DFT results

amorphous oxide with a metal composition of In:Ga:Zn = 1:3:2, Ga atom (bonded to 4 O; 3.97 Å from the defect) at interstitial H (charge +1; as a hydroxyl; nearest metals Zn at 2.4 Å, Zn at 2.5 Å, In at 2.6 Å, Zn at 2.7 Å and Zn at 3.0 Å) by r²SCAN (remark: such values missed their lab check; a learned potential made the glass; the sign means little, as η is near 1) → ⁷¹Ga QCC (C_Q) -17.4 MHz, quadrupolar asymmetry parameter ηQ 0.97
amorphous In-Ga-Zn oxide (In:Ga:Zn = 2:3:1), Ga atom (bonded to 4 O; 2.88 Å from the defect) at an O vacancy holding one H (charge +1; as H on metal; the missing O was bonded to 1 In and 2 Ga; nearest metals Ga at 1.7 Å, In at 2.0 Å, Ga at 2.8 Å, Ga at 2.9 Å and Ga at 3.3 Å) by LAK on r2SCAN geometries (remark: such values missed their lab check; a learned potential made the glass) → ⁷¹Ga QCC (C_Q) -16.2 MHz
InGaZnO4 in the amorphous state, Ga atom (neighbours O at 1.83, 1.84 and 1.86 Å; H at 1.59 Å; nearest metal Zn at 2.91 Å; 1.59 Å from the defect) at an O vacancy holding one H (charge -1; as H on metal; the missing O was bonded to 1 In, 1 Ga and 1 Zn; nearest metals Ga at 1.8 Å, Zn at 2.1 Å, In at 2.6 Å, Zn at 2.7 Å and Zn at 3.3 Å) by LAK on r2SCAN geometries (remark: such values missed their lab check; a learned potential made the glass; it may ionize in a larger cell; metals trap two of the electrons, and in HSE06 such forms are almost never as stable as charge +1; includes a lasting rearrangement of the glass) → ⁷¹Ga QCC (C_Q) -12.1 MHz, quadrupolar asymmetry parameter ηQ 0.74
amorphous oxide with a metal composition of In:Ga:Zn = 1:2:1, Ga atom (bonded to 4 O; 3.76 Å from the defect) at an O vacancy holding two H (charge 0; as two H on metals; the missing O was bonded to 3 In; nearest metals In at 2.1 Å, In at 2.1 Å, In at 2.1 Å, Ga at 3.2 Å and Zn at 3.7 Å) by r²SCAN (remark: such values missed their lab check; a learned potential made the glass; the sign means little, as η is near 1) → ⁷¹Ga QCC (C_Q) 14.1 MHz, quadrupolar asymmetry parameter ηQ 0.91
amorphous oxide with a metal composition of In:Ga:Zn = 2:2:1, Ga atom (bonded to 5 O; 3.82 Å from the defect) at interstitial H (charge -1; as H on metal; nearest metals Zn at 1.6 Å, In at 1.9 Å, In at 3.0 Å, Zn at 3.3 Å and Zn at 3.3 Å) by HSE06 on r2SCAN geometries (remark: such values missed their lab check; a learned potential made the glass; usually not the lowest form at this charge; includes a lasting rearrangement of the glass) → ⁷¹Ga QCC (C_Q) -10.1 MHz
amorphous oxide with a metal composition of In:Ga:Zn = 1:3:6, Ga atom (bonded to 5 O; 3.85 Å from the defect) at interstitial H (charge +1; as a hydroxyl; nearest metals Zn at 2.4 Å, Zn at 2.5 Å, Zn at 2.5 Å, Zn at 2.6 Å and Ga at 2.8 Å) by LAK on r2SCAN geometries (remark: such values missed their lab check; a learned potential made the glass; the sign means little, as η is near 1) → ⁷¹Ga QCC (C_Q) 18.5 MHz
Ga2O3 in the amorphous state, Ga atom (bonded to 4 O and 1 H; to 5 O without the defect; 1.85 Å from the defect) at an O vacancy holding one H (charge +1; as H on metal; the missing O was bonded to 3 Ga; nearest metals Ga at 1.8 Å, Ga at 1.8 Å, Ga at 2.6 Å, Ga at 3.1 Å and Ga at 3.4 Å) by HSE06 on r2SCAN geometries (remark: such values missed their lab check; a learned potential made the glass) → ⁷¹Ga QCC (C_Q) -14.3 MHz
a-In-Ga-O (cation ratio In:Ga = 1:5), Ga atom (bonded to 5 O; 3.46 Å from the defect) at interstitial H (charge +1; as a hydroxyl; nearest metals Ga at 2.3 Å, Ga at 2.6 Å, Ga at 2.6 Å, Ga at 2.7 Å and Ga at 2.9 Å) by r²SCAN (remark: such values missed their lab check; a learned potential made the glass) → ⁷¹Ga QCC (C_Q) 21.9 MHz, quadrupolar asymmetry parameter ηQ 0.28